DFT results

According to DFT (r2SCAN), an O atom (bonded to 3 In and 1 Ga; 2.57 Å from the defect) at an O vacancy holding two H (charge +2; as one H on metal and a hydroxyl; the missing O was bonded to 2 In and 2 Ga; nearest metals Ga at 1.8 Å, In at 2.4 Å, Ga at 2.4 Å, In at 2.4 Å and Ga at 3.4 Å) in In-Ga-O in the amorphous phase (In:Ga at. ratio 3:1) (remark: not checked against measurements; a learned potential made the glass; without the cell's charged background, about 0.2 eV higher per unit of positive charge; with the core hole its sign may differ) has an initial-state O 1s binding-energy shift (relative to its element's mean in the defect-free film) of -0.05 eV and an initial-state O 1s binding-energy shift (relative to the same atom without the defect) of -0.02 eV.

According to DFT (r2SCAN), an O atom (bonded to 1 In and 2 Zn; 3.41 Å from the defect) at an O vacancy holding one H (charge +1; as H on metal; the missing O was bonded to 2 In and 2 Zn; nearest metals Zn at 2.0 Å, In at 2.1 Å, In at 2.1 Å, Ga at 3.7 Å and Ga at 3.7 Å) in amorphous indium gallium zinc oxide with an atomic ratio of In:Ga:Zn = 5:1:6 (remark: not checked against measurements; a learned potential made the glass; includes a lasting rearrangement of the glass; without the cell's charged background, about 0.2 eV higher per unit of positive charge; with the core hole its sign may differ) has an initial-state O 1s binding-energy shift (relative to its element's mean in the defect-free film) of -0.30 eV and an initial-state O 1s binding-energy shift (relative to the same atom without the defect) of 0.13 eV.

According to DFT (r2SCAN), an O atom (bonded to 1 In, 1 Ga and 2 Zn; 1.63 Å from the defect) at an O vacancy (charge +2; the missing O was bonded to 1 Ga and 3 Zn; nearest metals Ga at 1.8 Å, Zn at 2.0 Å, Zn at 2.3 Å, Zn at 2.5 Å and Ga at 2.9 Å) in amorphous In-Ga-Zn oxide (In:Ga:Zn = 1:1:4) (remark: not checked against measurements; a learned potential made the glass; without the cell's charged background, about 0.2 eV higher per unit of positive charge; with the core hole its sign may differ) has an initial-state O 1s binding-energy shift (relative to its element's mean in the defect-free film) of 0.38 eV and an initial-state O 1s binding-energy shift (relative to the same atom without the defect) of 0.47 eV.

At the DFT (r2SCAN) level, an O atom (bonded to 1 In and 3 Zn; 2.75 Å from the defect) at interstitial H (charge +1; as a hydroxyl; nearest metals Zn at 2.3 Å, Zn at 2.4 Å, In at 2.7 Å, Zn at 2.9 Å and In at 2.9 Å) in In-Zn-O in the amorphous phase (In:Zn at. ratio 2:1) (remark: not checked against measurements; a learned potential made the glass; without the cell's charged background, about 0.2 eV higher per unit of positive charge; with the core hole its sign may differ) shows an initial-state O 1s binding-energy shift (relative to its element's mean in the defect-free film) of 0.02 eV and an initial-state O 1s binding-energy shift (relative to the same atom without the defect) of 0.07 eV.

According to DFT (r2SCAN), an O atom (bonded to 1 In and 2 Ga; 2.98 Å from the defect) at an O vacancy with one H 2.1 Å away (charge -1; as H on metal; the missing O was bonded to 2 In, 1 Ga and 1 Zn; the metals nearest to the vacant site are In at 1.3 Å, In at 2.1 Å, Ga at 2.3 Å, Zn at 2.7 Å and Ga at 3.4 Å) in a-InGaZnO₄ model prepared by cooling at 3 K/ps (remark: not checked against measurements; a learned potential made the glass; metals trap two of the electrons, and in HSE06 such forms are almost never as stable as charge +1; without the cell's charged background, about 0.2 eV higher per unit of positive charge; with the core hole its sign may differ) has an initial-state O 1s binding-energy shift (relative to its element's mean in the defect-free film) of 0.36 eV and an initial-state O 1s binding-energy shift (relative to the same atom without the defect) of 0.16 eV.

At the DFT (r2SCAN) level, an O atom (bonded to 2 Ga and 1 Zn; 3.80 Å from the defect) at interstitial H (charge -1; as a hydroxyl; nearest metals Zn at 2.3 Å, Zn at 2.3 Å, Zn at 2.6 Å, Zn at 2.7 Å and In at 2.8 Å) in amorphous indium gallium zinc oxide with an atomic ratio of In:Ga:Zn = 1:3:6 (remark: not checked against measurements; a learned potential made the glass; metals trap two of the electrons, and in HSE06 such forms are almost never as stable as charge +1; without the cell's charged background, about 0.2 eV higher per unit of positive charge; with the core hole its sign may differ) shows an initial-state O 1s binding-energy shift (relative to its element's mean in the defect-free film) of -0.25 eV and an initial-state O 1s binding-energy shift (relative to the same atom without the defect) of -0.08 eV.

At the DFT (r2SCAN) level, an O atom (bonded to 2 In, 1 Ga and 1 Zn; 3.39 Å from the defect) at an O vacancy with one H 2.8 Å away (charge -1; as H on metal; the missing O was bonded to 3 In; the metals nearest to the vacant site are In at 1.9 Å, In at 2.0 Å, In at 2.5 Å, In at 3.1 Å and In at 3.2 Å) in amorphous indium gallium zinc oxide with an atomic ratio of In:Ga:Zn = 4:2:3 (remark: not checked against measurements; a learned potential made the glass; metals trap two of the electrons, and in HSE06 such forms are almost never as stable as charge +1; without the cell's charged background, about 0.2 eV higher per unit of positive charge; with the core hole its sign may differ) shows an initial-state O 1s binding-energy shift (relative to its element's mean in the defect-free film) of -0.17 eV and an initial-state O 1s binding-energy shift (relative to the same atom without the defect) of 0.07 eV.

At the DFT (r2SCAN) level, an O atom (bonded to 2 Ga and 1 Zn; 3.50 Å from the defect) at an O vacancy with one H 4.8 Å away (charge -1; as H on metal; the missing O was bonded to 1 In and 2 Zn; the metals nearest to the vacant site are In at 1.4 Å, Zn at 2.0 Å, Zn at 2.5 Å, Zn at 3.1 Å and Zn at 3.3 Å) in amorphous indium gallium zinc oxide with an atomic ratio of In:Ga:Zn = 1:1:2 (remark: not checked against measurements; a learned potential made the glass; metals trap two of the electrons, and in HSE06 such forms are almost never as stable as charge +1; without the cell's charged background, about 0.2 eV higher per unit of positive charge; with the core hole its sign may differ) shows an initial-state O 1s binding-energy shift (relative to its element's mean in the defect-free film) of -0.20 eV and an initial-state O 1s binding-energy shift (relative to the same atom without the defect) of -0.62 eV.